Relaxed structures from a DFT study of an O vacancy near the interface of Hf0.5Zr0.5O2/SiO2 on Si(001)

They can include metastable forms and reference structures, such as a clean host or a free molecule. Learned potentials proposed many of the starting structures, and made any amorphous part.

A periodic cell (H4Hf17O129Si122Zr16, charge +1, net moment 1 μB), relaxed in r2SCAN:
288
Lattice="10.8885 0 0 0 10.8885 0 1.0861 -0.355 38.0228" pbc="T T T"
Si 4.035 3.809 0.05
O 2.827 2.696 0.153
O 8.331 8.108 0.21
Si 9.47 9.268 0.25
Si 1.564 1.704 0.398
Si 2.028 7.041 0.354
Si 4.12 9.39 0.397
Si 7.214 6.965 0.492
Si 7.533 1.793 0.555
Si 9.201 3.578 0.589
Si 0.26 8.14 1.532
Si 2.828 0.041 1.601
Si 5.666 2.795 1.576
Si 3.083 5.42 1.635
Si 8.498 0.016 1.717
Si 5.646 8.197 1.736
Si 8.327 5.377 1.794
Si 0.104 2.756 1.855
Si 4.282 1.387 2.927
Si 1.6 4.151 3.018
Si 9.803 6.79 2.981
Si 1.54 9.52 2.986
Si 7.048 9.568 3.035
Si 6.919 4.091 3.119
Si 4.35 6.778 3.084
Si 9.791 1.289 3.194
Si 5.638 0.036 4.36
Si 2.947 2.734 4.357
Si 8.345 2.703 4.428
Si 0.244 5.478 4.412
Si 2.925 8.169 4.366
Si 8.419 8.16 4.364
Si 5.654 5.458 4.514
Si 0.27 10.828 4.49
Si 9.748 4.087 5.747
Si 4.297 9.537 5.734
Si 1.622 1.369 5.771
Si 6.986 1.358 5.772
Si 4.264 4.076 5.787
Si 1.581 6.834 5.768
Si 7.067 6.826 5.785
Si 9.747 9.492 5.789
Si 2.965 0.009 7.149
Si 8.37 -0.009 7.112
Si 0.224 2.723 7.122
Si 5.645 2.726 7.138
Si 2.922 5.463 7.133
Si 5.673 8.187 7.126
Si 8.407 5.443 7.152
Si 0.217 8.15 7.16
Si 4.322 1.372 8.518
Si 9.726 1.357 8.468
Si 1.569 4.108 8.487
Si 7.013 4.078 8.49
Si 4.306 6.806 8.483
Si 9.753 6.801 8.532
Si 1.582 9.523 8.49
Si 7.035 9.539 8.499
Si 11.066 -0.026 9.831
Si 2.961 2.776 9.843
Si 5.702 0.02 9.874
Si 8.359 2.702 9.858
Si 5.661 5.443 9.864
Si 11.106 5.437 9.89
Si 2.961 8.176 9.86
Si 8.376 8.17 9.884
Si 1.569 1.373 11.08
Si 9.692 4.08 11.203
Si 1.594 6.817 11.219
Si 6.997 6.81 11.23
Si 4.362 9.53 11.202
Si 7.036 1.354 11.291
Si 4.327 4.1 11.275
Si 9.715 9.533 11.269
Si 2.973 0.079 12.421
Si 11.069 2.65 12.454
Si 2.974 5.512 12.616
Si 8.345 5.453 12.599
Si 5.688 8.178 12.647
Si 11.118 8.168 12.591
Si 8.338 -0.043 12.709
Si 5.688 2.727 12.673
Si 1.539 4.041 13.723
Si 1.674 9.599 13.762
Si 4.288 1.309 13.944
Si 9.79 1.319 13.944
Si 9.742 6.811 13.946
Si 7.017 4.115 14.054
Si 4.257 6.92 14.059
Si 7.01 9.479 14.168
Si 2.634 2.52 15.09
Si 10.95 5.181 15.097
Si 0.565 0.179 15.193
Si 8.735 2.959 15.227
Si 5.85 5.768 15.343
Si 3.283 8.774 15.251
Si 5.106 10.403 15.262
Si 8.253 7.845 15.485
O 1.575 1.39 15.613
O 9.857 4.078 15.686
O 7.071 6.762 15.771
H 0.857 5.812 16.171
O 3.063 3.33 16.425
O 8.192 2.185 16.554
O 11.214 10.247 16.588
H 5.389 -0.05 16.658
O 5.096 5.439 16.744
O 2.499 8.656 16.711
O 8.922 8.11 16.961
Si 1.296 9.366 17.575
O 6.495 3.602 17.867
Si 7.86 2.745 18.045
Si 2.593 3.386 17.98
O 10.033 5.925 17.981
O 1.071 3.991 18.077
Si 5.314 4.672 18.149
Si 9.79 7.513 18.216
O 11.233 8.247 18.244
O 9.233 3.492 18.522
O 2.667 1.902 18.585
O 3.833 4.211 18.652
Si 10.51 4.517 18.659
O 1.979 10.268 18.724
O 7.412 1.563 19.021
O 5.937 5.597 19.317
Si 2.071 0.771 19.564
O 9.002 7.752 19.635
O 11.454 1.274 19.924
O 6.637 10.122 20.009
O 10.75 4.789 20.222
Si 7.513 0.586 20.297
O 9.112 0.289 20.442
Si 6.383 5.239 20.839
O 2.942 0.609 20.907
Si 10.373 1.049 21.082
O 7.838 4.599 21.093
Si 9.212 8.036 21.23
Hf 5.996 8.848 21.355
O 5.302 4.191 21.479
O 6.37 6.717 21.527
O 10.41 8.988 21.537
O 7.082 1.243 21.697
O 3.276 5.782 21.713
Zr 9.74 4.504 21.845
O 10.027 2.443 21.908
O 4.144 8.268 21.937
O 9.352 6.643 22.104
O 7.877 8.632 22.052
O 2.873 3.165 22.206
Si 3.909 4.389 22.245
O 1.552 7.695 22.199
O 11.001 0.303 22.381
Si 3.025 7.204 22.424
O 5.395 10.319 22.623
Hf 3.164 1.07 22.824
Zr 0.684 9.246 23.148
O 11.317 4.821 23.182
O 2.571 9.998 23.319
Zr 7.6 6.679 23.375
Hf 6.586 0.886 23.594
O 4.906 1.98 23.633
O 1.597 1.837 23.77
O 3.851 4.619 23.903
O 6.473 5.051 23.861
Hf 10.436 1.572 23.989
O 8.416 2.004 24.045
O 8.871 4.902 23.967
O 3.346 7.221 24.098
O 5.883 7.65 24.093
Hf 1.859 3.846 24.223
Zr 4.432 9.229 24.178
O 11.482 7.853 24.726
O 10.626 -0.229 24.804
Zr 10.441 6.043 24.796
O 8.736 7.489 24.847
O 6.25 10.179 24.94
Hf 5.043 5.96 25.033
O 3.715 0.354 25.119
Zr 7.524 3.648 25.075
O 10.995 3.101 25.308
O 1.403 5.493 25.52
O 6.589 1.705 25.603
Zr 4.548 2.238 25.812
O 2.702 3.038 25.965
O 5.595 4.059 25.978
Hf 2.153 7.338 26.074
O 3.71 8.782 26.096
O 6.711 6.297 26.371
O 3.774 6.061 26.575
O 8.624 9.768 26.6
O 9.787 6.009 26.674
Zr 6.821 -0.232 26.829
Hf 10.527 10.461 26.85
O 1.457 0.806 26.933
Hf 8.303 7.605 26.852
O 1.264 9.138 26.939
O 7.998 3.764 26.986
Zr 3.023 10.492 26.975
O 9.932 1.491 27.128
Hf 0.92 2.743 27.213
O 4.718 0.888 27.422
O 6.517 8.805 27.637
Zr 6.491 4.94 27.949
O 1.882 6.879 28.115
O 9.955 7.936 28.122
O 7.286 1.149 28.268
O 10.391 3.939 28.282
O 2.239 3.764 28.411
Hf 8.876 2.523 28.476
O 4.902 3.643 28.481
Zr 3.344 5.478 28.561
O 8.018 6.187 28.619
Hf 9.95 5.877 28.836
O 5.203 6.405 28.931
O 10.603 10.351 28.948
O 2.77 9.711 28.959
Zr 11.707 8.531 29.064
Zr 5.611 1.894 29.299
O 0.905 1.877 29.452
O 7.279 3.476 29.496
Hf 5.768 8.333 29.468
O 5.408 10.47 29.736
O 3.733 1.505 29.986
O 11.065 6.945 30.219
Hf 2.351 2.957 30.302
O 9.244 1.894 30.373
O 2.923 5.087 30.467
O 7.369 8.193 30.472
Hf 3.603 10.363 30.601
Zr 10.876 0.503 30.682
O 9.526 4.696 30.817
O 4.405 8.47 30.982
O 0.907 9.38 30.99
O 5.815 2.559 31.382
Zr 7.9 3.269 31.504
O 1.977 0.884 31.703
O 1.029 3.704 31.726
Si 10.559 4.526 32.035
Si 7.697 8.429 32.033
O 3.471 3.371 32.216
O 7.076 4.981 32.19
Hf 11.15 7.878 32.224
O 2.381 7.234 32.347
O 9.16 7.879 32.312
O 9.87 0.129 32.408
O 7.449 9.984 32.38
Zr 2.494 5.193 32.553
O 7.779 1.731 32.749
Si 4.822 2.634 32.679
O 11.202 5.831 32.724
O 3.229 9.864 32.787
O 6.495 7.631 32.88
Si 8.384 0.267 33.02
Hf 4.049 7.974 33.035
Si 2.769 0.501 33.092
O 4.28 1.143 33.061
O 4.723 5.972 33.063
O 9.749 3.611 33.151
Si 6.367 5.98 33.204
O 5.412 3.356 34.033
O 11.2 8.726 34.026
O 1.926 0.792 34.408
O 2.408 5.228 34.521
O 8.209 0.075 34.643
O 7.164 5.86 34.629
Si 9.972 3.456 34.803
O 3.394 7.654 34.907
O 11.49 2.897 35.16
O 8.788 2.526 35.356
O 9.63 4.928 35.371
O 9.249 7.486 35.353
Si 10.749 8.156 35.45
Si 1.926 1.965 35.532
O 3.449 2.579 35.477
Si 2.427 6.491 35.524
Si 5.084 2.848 35.585
Si 8.483 6.076 35.561
Si 7.812 1.26 35.66
O 6.209 1.638 35.706
O 11.813 7.007 35.862
O 10.796 9.252 36.688
O 1.815 1.256 36.994
O 2.886 5.9 36.976
O 8.204 0.767 37.144
O 7.864 5.986 37.071
H 5.857 9.611 37.215
H 10.791 3.66 37.296
O 4.129 7.894 37.956

A periodic cell (H4Hf17O129Si122Zr16), relaxed in r2SCAN:
288
Lattice="10.8885 0 0 0 10.8885 0 1.0861 -0.355 38.0228" pbc="T T T"
Si 7.376 6.768 0
O 2.77 2.715 0.135
Si 3.99 3.816 0.094
O 8.252 8.137 0.175
Si 9.432 9.264 0.243
Si 1.51 1.723 0.416
Si 1.984 7.061 0.372
Si 3.961 9.481 0.428
O 5.875 7.183 0.486
Si 7.5 1.769 0.563
Si 9.188 3.516 0.586
Si 0.198 8.133 1.522
Si 2.709 0.089 1.642
Si 5.62 2.774 1.558
Si 3.035 5.441 1.647
Si 8.454 -0.008 1.713
Si 8.299 5.364 1.654
Si 5.434 8.23 1.714
Si 0.064 2.743 1.871
Si 4.227 1.389 2.933
Si 9.727 6.772 2.934
Si 6.871 4.129 3.045
Si 1.55 4.158 3.022
Si 1.451 9.523 3.001
Si 6.984 9.51 2.97
Si 4.254 6.795 3.14
Si 9.73 1.28 3.197
Si 5.58 -0.004 4.314
Si 8.356 8.137 4.325
Si 2.898 2.741 4.351
Si 8.279 2.723 4.382
Si 0.169 5.479 4.384
Si 2.83 8.184 4.388
Si 5.61 5.46 4.488
Si 0.197 10.828 4.502
Si 6.924 1.351 5.724
Si 9.687 4.084 5.729
Si 4.237 9.539 5.732
Si 1.57 1.371 5.766
Si 4.219 4.078 5.775
Si 1.494 6.831 5.768
Si 7.016 6.822 5.775
Si 9.671 9.476 5.775
Si 2.912 0.015 7.139
Si 8.306 -0.005 7.08
Si 5.592 2.713 7.108
Si 11.057 2.726 7.101
Si 8.355 5.441 7.136
Si 2.866 5.466 7.107
Si 5.619 8.185 7.106
Si 11.033 8.149 7.154
Si 9.672 1.355 8.447
Si 4.272 1.374 8.51
Si 1.518 4.111 8.471
Si 6.961 4.069 8.469
Si 4.25 6.807 8.467
Si 9.693 6.797 8.53
Si 1.526 9.523 8.477
Si 6.979 9.545 8.483
Si 11.015 -0.022 9.809
Si 8.312 2.702 9.834
Si 2.912 2.782 9.823
Si 5.61 5.441 9.835
Si 2.911 8.178 9.839
Si 5.652 0.022 9.859
Si 11.059 5.439 9.875
Si 8.321 8.176 9.866
Si 1.519 1.377 11.063
Si 9.647 4.078 11.19
Si 1.549 6.82 11.209
Si 6.946 6.809 11.213
Si 4.312 9.532 11.191
Si 6.993 1.357 11.277
Si 4.281 4.106 11.258
Si 9.668 9.537 11.254
Si 2.926 0.084 12.396
Si 11.028 2.655 12.435
Si 5.646 2.733 12.649
Si 2.935 5.518 12.6
Si 8.301 5.458 12.572
Si 5.644 8.179 12.628
Si 11.076 8.178 12.571
Si 8.3 -0.036 12.692
Si 1.503 4.042 13.711
Si 1.632 9.61 13.754
Si 4.247 1.313 13.919
Si 9.754 1.325 13.938
Si 9.701 6.817 13.925
Si 6.98 4.118 14.04
Si 4.223 6.919 14.054
Si 6.975 9.481 14.151
Si 2.607 2.525 15.07
Si 10.91 5.188 15.068
Si 0.534 0.193 15.18
Si 8.701 2.969 15.206
Si 3.253 8.78 15.224
Si 5.068 10.406 15.232
Si 5.825 5.773 15.325
Si 8.223 7.851 15.467
O 1.544 1.404 15.614
O 9.817 4.092 15.681
O 7.041 6.77 15.771
H 0.813 5.822 16.146
O 3.059 3.328 16.411
O 8.172 2.199 16.55
H 5.34 -0.043 16.631
O 11.191 10.272 16.592
O 5.094 5.435 16.744
O 2.479 8.674 16.7
O 8.9 8.106 16.954
Si 1.28 9.384 17.559
O 6.492 3.602 17.904
Si 7.863 2.751 18.041
Si 2.595 3.391 17.962
O 10.029 5.936 17.995
O 1.073 3.996 18.069
Si 5.312 4.68 18.148
Si 9.781 7.526 18.202
O 11.219 8.265 18.237
O 9.237 3.497 18.524
O 2.67 1.911 18.584
O 3.829 4.216 18.65
Si 10.514 4.522 18.647
O 1.969 10.274 18.724
O 7.44 1.564 19.027
O 5.932 5.608 19.324
Si 2.077 0.776 19.556
O 9.01 7.77 19.64
O 0.577 1.286 19.936
O 6.655 10.132 20.027
O 10.765 4.782 20.216
Si 7.532 0.599 20.308
O 9.127 0.291 20.471
Si 6.405 5.247 20.834
O 2.952 0.616 20.903
Si 10.392 1.055 21.096
O 7.862 4.61 21.092
Si 9.236 8.043 21.23
Hf 6.025 8.851 21.364
O 5.331 4.197 21.488
O 6.396 6.722 21.532
O 10.436 8.99 21.552
O 7.096 1.257 21.709
O 3.304 5.791 21.721
Zr 9.766 4.51 21.84
O 10.05 2.447 21.926
O 4.172 8.277 21.95
O 9.379 6.647 22.105
O 7.905 8.636 22.064
O 2.904 3.173 22.213
O 1.581 7.702 22.214
Si 3.938 4.398 22.25
O 11.026 0.308 22.393
Si 3.055 7.212 22.436
O 5.425 10.323 22.639
Hf 3.194 1.076 22.815
O 11.346 4.819 23.189
Zr 0.713 9.255 23.159
O 2.603 10.008 23.331
Zr 7.631 6.683 23.378
Hf 6.615 0.891 23.606
O 4.932 1.979 23.649
O 1.632 1.839 23.775
O 3.882 4.627 23.909
O 6.505 5.055 23.867
Hf 10.469 1.579 24
O 8.902 4.908 23.977
O 8.447 2.005 24.06
O 3.378 7.228 24.109
O 5.914 7.654 24.1
Hf 1.893 3.848 24.23
Zr 4.465 9.236 24.193
O 11.516 7.861 24.739
O 10.665 -0.22 24.82
Zr 10.475 6.049 24.799
O 8.771 7.494 24.852
Hf 5.077 5.963 25.04
O 6.287 10.181 24.959
O 3.755 0.349 25.146
Zr 7.558 3.652 25.084
O 11.034 3.1 25.322
O 1.438 5.497 25.523
O 6.622 1.709 25.617
Zr 4.584 2.234 25.834
O 2.74 3.042 25.974
O 5.631 4.062 25.982
Hf 2.189 7.338 26.084
O 3.75 8.777 26.111
O 6.75 6.3 26.375
O 3.811 6.058 26.583
O 8.667 9.778 26.612
O 9.83 6.019 26.68
Zr 6.859 -0.228 26.849
O 1.504 0.807 26.949
Hf 8.345 7.61 26.859
Hf 10.569 10.469 26.868
O 8.038 3.767 26.995
O 1.305 9.14 26.956
Zr 3.067 10.486 26.997
O 9.979 1.497 27.155
Hf 0.965 2.744 27.23
O 4.766 0.88 27.442
O 6.574 8.805 27.661
Zr 6.534 4.942 27.952
O 1.923 6.879 28.124
O 9.994 7.942 28.136
O 7.334 1.16 28.283
O 10.439 3.949 28.29
O 2.289 3.765 28.423
Hf 8.922 2.536 28.501
O 4.953 3.63 28.478
Zr 3.383 5.481 28.575
O 8.059 6.193 28.618
Hf 9.993 5.886 28.848
O 5.247 6.399 28.936
O 2.827 9.7 28.979
O 10.647 10.355 28.965
Zr 0.864 8.535 29.078
Zr 5.664 1.903 29.323
O 0.961 1.877 29.457
O 7.325 3.494 29.519
Hf 5.828 8.316 29.495
O 5.474 10.46 29.758
O 3.79 1.498 30.001
O 11.124 6.944 30.223
Hf 2.406 2.952 30.317
O 9.304 1.911 30.387
O 2.996 5.077 30.484
O 7.402 8.12 30.527
Hf 3.671 10.352 30.62
Zr 10.928 0.511 30.699
O 9.56 4.719 30.816
O 4.473 8.455 31.004
O 0.959 9.382 30.999
O 5.843 2.619 31.4
Zr 7.937 3.294 31.538
O 2.029 0.877 31.71
O 1.065 3.712 31.708
Si 10.596 4.531 32.031
Si 7.762 8.406 32.074
O 3.489 3.361 32.247
Hf 11.226 7.883 32.243
O 9.245 7.897 32.315
O 9.912 0.145 32.416
O 7.193 4.981 32.353
O 2.452 7.22 32.358
O 7.504 9.971 32.365
Zr 2.523 5.184 32.575
O 7.798 1.719 32.721
Si 4.856 2.647 32.709
O 11.251 5.828 32.726
O 3.295 9.854 32.786
Si 8.418 0.266 33.016
O 6.603 7.625 32.985
Si 2.825 0.489 33.1
O 4.335 1.139 33.054
O 9.789 3.596 33.13
O 4.818 5.979 33.142
Hf 4.117 7.957 33.069
Si 6.456 5.982 33.355
O 11.299 8.77 34.018
O 5.432 3.367 34.062
O 1.974 0.755 34.412
O 2.448 5.241 34.531
O 8.224 0.084 34.632
Si 10.012 3.437 34.79
O 7.209 5.875 34.822
O 3.441 7.659 34.922
O 11.524 2.862 35.119
O 8.801 2.533 35.33
O 9.725 4.921 35.346
O 9.338 7.504 35.261
Si 10.817 8.2 35.436
Si 1.952 1.934 35.534
O 3.465 2.561 35.467
Si 2.471 6.5 35.545
Si 5.095 2.858 35.621
Si 7.827 1.266 35.658
O 6.228 1.646 35.708
Si 8.619 6.094 35.664
O 11.862 7.038 35.857
O 10.81 9.271 36.684
O 1.803 1.235 36.987
O 2.9 5.892 36.99
O 8.225 0.756 37.126
H 10.775 3.541 37.272
H 5.75 9.693 37.266
O 4.005 7.966 37.934

A periodic cell (H4Hf17O129Si122Zr16), relaxed in r2SCAN:
288
Lattice="10.8885 0 0 0 10.8885 0 1.0861 -0.355 38.0228" pbc="T T T"
O 2.832 2.689 0.128
Si 4.04 3.807 0.077
O 8.335 8.105 0.186
Si 9.473 9.268 0.262
Si 1.569 1.701 0.406
Si 2.029 7.045 0.369
Si 4.119 9.388 0.407
Si 7.216 6.969 0.501
Si 7.536 1.792 0.568
Si 9.2 3.576 0.599
Si 0.26 8.142 1.531
Si 2.828 0.039 1.601
Si 5.671 2.791 1.579
Si 3.084 5.423 1.636
Si 8.502 0.014 1.718
Si 5.649 8.197 1.736
Si 8.326 5.381 1.792
Si 0.111 2.755 1.852
Si 4.283 1.385 2.934
Si 1.601 4.151 3.026
Si 9.804 6.791 2.987
Si 1.543 9.519 2.993
Si 7.05 9.569 3.042
Si 6.924 4.092 3.124
Si 4.357 6.777 3.09
Si 9.797 1.288 3.196
Si 5.641 0.034 4.359
Si 2.95 2.735 4.353
Si 8.351 2.7 4.422
Si 0.249 5.482 4.41
Si 2.928 8.167 4.362
Si 8.422 8.161 4.362
Si 5.66 5.459 4.513
Si 0.275 10.829 4.489
Si 9.752 4.087 5.747
Si 4.3 9.536 5.737
Si 1.627 1.37 5.774
Si 6.99 1.359 5.772
Si 4.266 4.076 5.788
Si 1.585 6.837 5.771
Si 7.072 6.828 5.789
Si 9.75 9.493 5.791
Si 2.968 0.01 7.144
Si 8.373 -0.006 7.106
Si 0.228 2.724 7.116
Si 5.649 2.727 7.131
Si 8.413 5.445 7.147
Si 2.926 5.465 7.126
Si 5.677 8.188 7.122
Si 0.222 8.152 7.155
Si 4.328 1.373 8.517
Si 9.731 1.359 8.467
Si 1.574 4.11 8.485
Si 7.017 4.079 8.488
Si 4.309 6.807 8.483
Si 9.758 6.802 8.531
Si 1.586 9.525 8.491
Si 7.04 9.542 8.498
Si 11.071 -0.024 9.824
Si 8.363 2.705 9.848
Si 2.966 2.778 9.833
Si 5.707 0.021 9.867
Si 5.665 5.444 9.855
Si 11.111 5.438 9.884
Si 2.966 8.177 9.852
Si 8.381 8.173 9.876
Si 1.573 1.377 11.077
Si 9.697 4.081 11.2
Si 1.599 6.818 11.218
Si 7.002 6.812 11.225
Si 4.365 9.534 11.199
Si 7.042 1.357 11.287
Si 4.332 4.103 11.27
Si 9.72 9.535 11.266
Si 2.978 0.083 12.408
Si 11.074 2.653 12.442
Si 2.98 5.513 12.608
Si 8.351 5.458 12.583
Si 5.692 8.18 12.635
Si 11.124 8.172 12.582
Si 8.345 -0.039 12.7
Si 5.692 2.728 12.661
Si 1.544 4.04 13.719
Si 1.679 9.606 13.758
Si 4.292 1.312 13.936
Si 9.795 1.325 13.942
Si 9.745 6.815 13.939
Si 7.023 4.119 14.044
Si 4.265 6.92 14.056
Si 7.014 9.481 14.16
Si 2.64 2.518 15.078
Si 10.952 5.183 15.082
Si 0.571 0.185 15.179
Si 8.739 2.969 15.209
Si 3.29 8.775 15.236
Si 5.108 10.401 15.248
Si 5.86 5.77 15.327
Si 8.254 7.849 15.47
O 1.583 1.392 15.62
O 9.859 4.085 15.693
O 7.075 6.765 15.779
H 0.856 5.813 16.161
O 3.072 3.327 16.421
O 8.191 2.2 16.546
H 5.385 -0.052 16.648
O 11.216 10.257 16.586
O 5.113 5.428 16.736
O 2.506 8.662 16.707
O 8.925 8.114 16.956
Si 1.301 9.372 17.558
O 6.492 3.588 17.905
Si 7.868 2.745 18.037
Si 2.599 3.39 17.968
O 10.038 5.932 17.989
O 1.076 3.992 18.077
Si 5.317 4.673 18.143
Si 9.796 7.523 18.203
O 11.238 8.257 18.242
O 9.236 3.496 18.528
O 2.673 1.911 18.593
Si 10.515 4.519 18.648
O 3.833 4.219 18.651
O 1.982 10.27 18.721
O 7.446 1.547 19.011
O 5.934 5.603 19.317
Si 2.073 0.772 19.554
O 9.012 7.761 19.634
O 11.455 1.274 19.923
O 6.643 10.123 20.013
O 10.755 4.785 20.218
Si 7.523 0.588 20.295
O 9.117 0.28 20.468
Si 6.384 5.24 20.833
O 2.94 0.611 20.905
Si 10.382 1.049 21.086
O 7.84 4.604 21.099
Si 9.218 8.036 21.226
Hf 6.002 8.846 21.35
O 5.305 4.192 21.48
O 6.369 6.715 21.529
O 10.41 8.99 21.553
O 7.079 1.252 21.691
O 3.279 5.785 21.715
Zr 9.746 4.505 21.835
O 10.034 2.442 21.914
O 4.149 8.271 21.942
O 9.358 6.643 22.103
O 7.88 8.627 22.05
O 2.873 3.169 22.207
Si 3.912 4.391 22.244
O 1.556 7.698 22.204
O 11.02 0.308 22.384
Si 3.029 7.207 22.427
O 5.406 10.316 22.622
Hf 3.164 1.073 22.817
O 11.32 4.821 23.183
Zr 0.69 9.251 23.154
O 2.58 10 23.322
Zr 7.605 6.676 23.369
Hf 6.591 0.89 23.587
O 4.908 1.978 23.629
O 1.604 1.841 23.775
O 3.856 4.62 23.904
O 6.477 5.05 23.863
Hf 10.443 1.576 23.99
O 8.421 2.004 24.045
O 8.875 4.903 23.97
O 3.352 7.223 24.101
O 5.888 7.649 24.095
Hf 1.863 3.849 24.225
Zr 4.441 9.231 24.178
O 11.486 7.856 24.73
O 10.63 -0.226 24.806
Zr 10.444 6.046 24.795
O 8.739 7.49 24.846
O 6.258 10.182 24.939
Hf 5.048 5.961 25.035
O 3.723 0.354 25.124
Zr 7.529 3.649 25.076
O 11.001 3.102 25.311
O 1.407 5.496 25.52
O 6.592 1.708 25.599
Zr 4.552 2.238 25.81
O 2.708 3.041 25.967
O 5.599 4.06 25.98
Hf 2.159 7.339 26.077
O 3.717 8.784 26.097
O 6.716 6.3 26.373
O 3.779 6.063 26.575
O 8.63 9.771 26.601
O 9.793 6.014 26.673
Zr 6.827 -0.226 26.828
O 1.465 0.807 26.932
Hf 8.309 7.607 26.851
O 1.272 9.141 26.942
Hf 10.534 10.463 26.854
O 8.004 3.768 26.986
Zr 3.03 10.493 26.979
O 9.938 1.493 27.132
Hf 0.928 2.744 27.219
O 4.725 0.892 27.422
O 6.52 8.813 27.637
Zr 6.498 4.944 27.952
O 1.89 6.884 28.116
O 9.961 7.941 28.121
O 7.292 1.155 28.266
O 10.398 3.944 28.28
O 2.246 3.769 28.411
Hf 8.883 2.528 28.48
O 4.909 3.651 28.487
Zr 3.353 5.481 28.566
O 8.025 6.193 28.618
Hf 9.957 5.881 28.839
O 5.211 6.412 28.931
O 10.61 10.355 28.949
O 2.777 9.717 28.964
Zr 11.713 8.534 29.069
Zr 5.618 1.899 29.305
O 0.913 1.882 29.447
O 7.288 3.482 29.497
Hf 5.771 8.341 29.471
O 5.417 10.481 29.741
O 3.737 1.512 29.98
O 11.073 6.948 30.216
Hf 2.356 2.963 30.306
O 9.255 1.899 30.372
O 2.929 5.09 30.467
O 7.373 8.198 30.471
Hf 3.611 10.372 30.608
Zr 10.884 0.508 30.686
O 9.534 4.703 30.813
O 4.411 8.479 30.982
O 0.909 9.383 30.993
O 5.819 2.569 31.381
Zr 7.906 3.277 31.511
O 1.983 0.888 31.699
O 1.033 3.707 31.725
Si 10.563 4.53 32.036
Si 7.704 8.43 32.034
O 3.476 3.375 32.214
O 7.079 4.989 32.184
Hf 11.158 7.884 32.237
O 2.387 7.237 32.345
O 9.167 7.878 32.303
O 9.874 0.135 32.406
O 7.458 9.985 32.379
Zr 2.501 5.196 32.564
O 7.783 1.731 32.736
Si 4.828 2.64 32.685
O 11.209 5.835 32.722
O 3.228 9.867 32.785
O 6.5 7.635 32.879
Si 8.389 0.27 33.024
O 4.286 1.142 33.044
Hf 4.051 7.978 33.045
Si 2.772 0.507 33.094
O 9.749 3.616 33.147
O 4.727 5.978 33.06
Si 6.372 5.983 33.208
O 5.418 3.36 34.033
O 11.195 8.735 34.027
O 1.928 0.8 34.404
O 2.416 5.237 34.522
O 8.212 0.082 34.642
O 7.169 5.862 34.627
Si 9.975 3.46 34.806
O 3.394 7.658 34.905
O 11.495 2.902 35.149
O 8.786 2.53 35.341
O 9.249 7.491 35.34
O 9.633 4.935 35.363
Si 1.933 1.97 35.538
O 3.453 2.586 35.459
Si 2.429 6.496 35.536
Si 10.746 8.165 35.458
Si 5.09 2.863 35.601
Si 8.485 6.081 35.569
Si 7.813 1.265 35.668
O 6.211 1.64 35.695
O 11.81 7.008 35.845
O 10.801 9.255 36.69
O 1.822 1.256 36.991
O 2.883 5.907 36.981
O 8.213 0.774 37.143
O 7.865 5.99 37.071
H 5.857 9.61 37.223
H 10.777 3.644 37.294
O 4.131 7.893 37.947
